Q: What does HSE give for orthorhombic Sr3MnN3 (Cmcm)?
A: The calculated energy band gap is 1.38 eV.

Q: What does optB88-vdW give for orthorhombic AuSbS2 (Pnma) (external pressure of 3 GPa)?
A: The calculated energy band gap is 0.85 eV.

Task: estimate the r2SCAN+D3(BJ) result for trigonal TaWSSe3 (P-3m1) (external pressure of 6 GPa).
Answer: calculated energy band gap 0.00 eV

Q: What does evGW0@PBEsol give for triclinic C5H4P2O3Se2 (P-1) (external pressure of 2 GPa)?
A: The calculated energy band gap is 3.17 eV.